Computed values

r²SCAN gives Ba2Pd2Al3 in C2/m a N(EF) of 0.56 per eV per atom.